Calculated properties

At the r2SCAN+rVV10 level, a gain peak (mostly the O-H stretch of hydrogen-bonded OH bonded to Si) in the infrared difference spectrum (after less before, reacting groups only, field normal to the surface, 20 cm-1 line width) of the step O-H* + MoCl5 → O-MoCl4* + HCl on α-cristobalite SiO2(101) with a single-silanol density of 4.9 nm⁻² (computational cell 1.6 nm² in area) (remark: not checked against measurements; the product may have lower forms) shows a gain in integrated IR intensity per cell, taken as that of one line of matching height of 72 km/mol.
At the r2SCAN+rVV10 level, a gain peak (mostly the Si-H stretch of SiH bonded to three Si; the lower in wavenumber of 2 such) in the infrared difference spectrum (after less before, reacting groups only, field normal to the surface, 20 cm-1 line width) of the step SiCl4(g) → SiCl3* + Cl* (at two bonded surface atoms (bare Si and bare Si)) on otherwise hydrogen-terminated Si(110) surface (computational cell 1.3 nm² in area) (remark: not checked against measurements; the product may have lower forms) shows a gain in integrated IR intensity per cell, taken as that of one line of matching height of 11 km/mol.